Simulation summary

compound & system & theory & ¹⁷O A-tensor eigenvalue of smallest magnitude [MHz] & ¹⁷O HFC principal value Aii (second largest in magnitude) [MHz] & ¹⁷O HFC principal value Aii (greatest in magnitude) [MHz] & core-polarization contribution to the ¹⁷O isotropic hyperfine coupling constant [MHz] \\
\hline
tetragonal rutile tin dioxide & Hg-for-Sn substitution (HgSn), charge +1, spin 1/2, about C2h symmetry, nucleus: O with 2 Sn at 2.03 to 2.04 Å and 1 Hg at 2.21 Å, with the most spin, mean of 2 alike & HSE & -8.01 & -9.41 & -158 & 42.5 \\